DFT results

Compound, Space group, System, Functional, Density of states within about 0.2 eV of the Fermi level [states/eV per atom]
rhombohedral Ag6Pt7, "R-3m, #166", "(10-11) surface plane, 13.5 Å thick film", HSE, 0.393